Calculated properties

SiO<sub>2</sub> in Fdd2 was studied in hybrid DFT (HSE06), where its computed energy band gap equals 7.60 eV. Measurements on SiO2 (amorphous, fused silica) find a band gap of 9.0 eV (298 K). ordered Ge<sub>0.5</sub>Si<sub>0.5</sub> in P6<sub>3</sub>mc was studied in DD-r2SCANH with spin-orbit coupling, where its computed energy band gap equals 1.00 eV. Measurements on Ge0.5Si0.5 (alloy, amorphous) find an optical gap of 1.43 eV (film, hydrogenated a-Si,Ge:H, about 50 at.% Ge, magnetron sputtered, Tauc plot). In<sub>7</sub>As<sub>5</sub>S<sub>3</sub> in Cm was studied in G0W0 with spin-orbit coupling, where its computed energy band gap equals 0.53 eV. Within hybrid DFT (HSE06), BiMgBeO2(AsO4) in P21/c is found to have a computed energy band gap of 4.72 eV.